Se vacancy with added 2 F near the interface of amorphous Al2O3 on monolayer WSe2, 1.6 Å into the monolayer WSe2 from interface 1 by TASK (remark: one site in one model; includes a wider rearrangement of the stack; the same calculation in HSE06 missed its lab check) → Fermi level at the 0/-1 charge-state crossover, relative to the monolayer WSe2 VBM 0.98 eV